Computed values

r2SCAN+D3(BJ)-ATM predicts that LaRh₂B₂N in I4/mmm, #139 has a density of states N(E) averaged over approximately E_F ± 0.2 eV of 0.160 states/eV per atom.
HSE06 hybrid DFT predicts that Rb2Zn2OSe2 in C2/m (-2% uniaxial strain along [100]) has a calculated band gap E_g of 3.12 eV.
SevenNet-l3i5 (machine-learned potential) gives CdNi2Ga in P4/mmm a cell volume per atom of 13.8 A^3/atom.
GFN1-xTB (tight binding) gives titanium monoselenide in P6̄m2, #187 (lattice fixed to that of TiS) (remark: without LO-TO splitting) an ω_max(Γ) of 270 cm^-1.
GGA-PBEsol gives LuYInGa in P4mm, #99 a Drude ħω_p (ab-plane component) of 4.472 eV, a c-axis Drude plasma frequency of 3.934 eV, a (ρλ)_avg over directions of 16.96 10⁻¹⁶ Ω m², a (ρλ)_ab of 15.94 10⁻¹⁶ Ω m² and a ρλ product along [001] of 19.48 10⁻¹⁶ Ω m².
PET-MAD-S 1.6 (machine-learned potential) gives In₄GaPSb₄ in R3m, #160 a stiffness matrix element C44 of 20.51 GPa, a Hill-averaged Poisson ratio of 0.290, a Vickers hardness (empirical model) of 3.438 GPa, a speed of sound (longitudinal, polycrystalline) of 3.754 km s⁻¹, a v_t (polycrystal) of 2.041 km s⁻¹ and a Debye characteristic temperature from elastic data of 213.9 K.
GGA-PBEsol gives Fr₂K₄I₄BrCl in Cm, #8 a formation enthalpy of -1.69 eV/atom.
DFT-LDA gives YAgSi in P6̄2m, #189 a formation enthalpy of -0.70 eV/atom.
HSE06 hybrid DFT predicts that CaZn₂Al in R3̄m, #166 (lattice fixed to that of CaCu₂Al) has a density of states N(E) averaged over approximately E_F ± 0.2 eV of 0.345 states/eV per atom and an average Fermi velocity of 8.285 10⁵ m/s.
HSE06 hybrid DFT predicts that magnesium orthosilicate in P3̄m1, #164 (biaxial ε_∥ = +1.5%, (0001) plane) has a calculated E_g (direct) of 6.523 eV. In the lab, unstrained Mg2SiO4 (forsterite, Pnma) shows a band gap of 8.8 eV.
SevenNet-l3i5 (machine-learned potential) predicts that MnCdZnO₃ in P3̄m1, #164 (remark: not the ground state) has a stiffness matrix element C44 of 44.30 GPa, a Hill-averaged Poisson ratio of 0.361, a speed of sound (longitudinal, polycrystalline) of 5.500 km s⁻¹, a v_t (polycrystal) of 2.567 km s⁻¹ and a Debye characteristic temperature from elastic data of 378.8 K.
r2SCAN meta-GGA gives Na₂RhO₂F in P3̄m1, #164 a lowest zone-centre optic mode frequency (negative when imaginary) of 123.0 cm^-1, an average electronic part of the relative permittivity of 4.353, a long-wavelength index of refraction (isotropic average) of 2.086 and an extraordinary minus ordinary refractive index of -0.688.
PET-OMAD-S (machine-learned potential) predicts that Ca₇Be in P6̄m2, #187 has a cell volume per atom of 35.3 A^3/atom.
PBEsol+D3(BJ) gives germanium dioxide in Ibam, #72 (at p = 6 GPa) a calculated band gap E_g of 2.49 eV. As measured, GeO2 (rutile, P42/mnm) at ambient pressure has a band gap of 4.6 eV.
SevenNet-l3i5 (machine-learned potential) predicts that ScCo₂Pb in Fm3̄m, #225 has a formation enthalpy of -0.19 eV/atom.
r2SCAN-L gives InAl₅N₆ in P31m, #157 a cell volume per atom of 11.1 A^3/atom.
r2SCAN meta-GGA predicts that Ca3STe2 in I4/mmm has a cell volume per atom of 29.6 A^3/atom.
r2SCAN meta-GGA gives half-Heusler MgCuSb (remark: doubtful) an electron-phonon resistivity at 300 K of 26.4 μΩ·cm.
r2SCAN meta-GGA predicts that Ti₆ZnAl in Pm3̄, #200 has a formation enthalpy of -0.19 eV/atom.
HSE06 hybrid DFT predicts that antiperovskite La₃AlN in Pm3̄m, #221 has a lowest zone-centre optic mode frequency (negative when imaginary) of 82.44 cm^-1.
BLYP predicts that TiPtCu₂ in P4/mmm, #123 has a formation enthalpy of -0.30 eV/atom.
GGA-PBEsol gives NiSiGe in Pmn21 a cell volume per atom of 14.2 A^3/atom.
PET-OMAD-S (machine-learned potential) gives SnSi₃ in P4̄m2, #115 a direction-averaged lattice contribution to the thermal conductivity at 300 K of 38.88 W m-1 K-1, a κ_L (⊥ c, 300 K) of 42.71 W m-1 K-1, a c-axis lattice thermal conductivity at 300 K of 31.20 W m-1 K-1 and an average κ_L at 300 K (isotopically pure) of 43.01 W m-1 K-1.
GGA-PBEsol predicts that CaCuF₄ in P2₁/c, #14 (remark: without LO-TO splitting) has an ω_max(Γ) of 487 cm^-1.
GGA-PBEsol predicts that 2H-YCuO₂ (biaxial ε_∥ = +0.8%, (101̄0) plane) has a strain energy E_s of 1.420 meV/atom and an average of the two in-plane principal stresses (tension taken as positive) of 2.049 GPa.
GGA-PBEsol predicts that TiCuGeSi in P4/nmm has a formation enthalpy of -0.46 eV/atom.
MS1 gives CaCuAgIn in F-43m a calculated band gap E_g of 0.00 eV.
GGA-PBEsol gives Cd₅Hg₂S₆Se in Imm2, #44 (+1% uniaxial strain parallel to [100]) a calculated band gap E_g of 0.28 eV.
r2SCAN meta-GGA predicts that tetragonal rutile vanadium dioxide (remark: without LO-TO splitting) has an ω_max(Γ) of 645 cm^-1. In the lab, VO2 (low-temperature phase, P21/c) shows a highest zone-centre phonon of 710 cm⁻¹ (infrared-active, E perpendicular to a_m, infrared spectroscopy).
GGA-PBEsol predicts that VSn₂S₅Se in P3m1, #156 (lattice fixed to that of ZrSn₂S₅Se) has a density of states N(E) averaged over approximately E_F ± 0.2 eV of 0.424 states/eV per atom, a degree of spin polarisation around E_F of 85.83 % and a largest atomic spin magnetic moment of 1.719 Bohr magnetons.
PET-OMat-S (machine-learned potential) predicts that ZnGaNO in Pmc2₁, #26 has a cell volume per atom of 12.1 A^3/atom.
DD-RSH-CAM predicts that C₂HgN₂S₂ in C2/m, #12 has a calculated band gap E_g of 4.77 eV.